Computed values

crystal & case & theory & remark & result \\
\hline
alpha-quartz silica & (N$_{\mathrm{O}}$–Cu$_{\mathrm{i}}$) defect complex, C1 geometry, q = +2 & r2SCAN & - & average N–Si bond length over 2 bonds to the defect N 1.757 Å; total spin magnetic moment 2 μ_B \\
the reaction CCHCO* → CCHC* + O* on Ir(211) & - & harmonic transition-state theory on optB88-vdW//rev-vdW-DF2 & the same calculation in rev-vdW-DF2 missed its lab check on barriers & log10(k$_{1}$/s⁻¹), forward step, T = 200 °C -5.5; log10(k$_{1}$/s⁻¹), forward step, T = 300 °C -2.4; log10(k$_{1}$/s⁻¹), forward step, T = 400 °C -0.2; log10 k$_{b}$ (s⁻¹ per site, unit coverages) at 300 °C -2.7 \\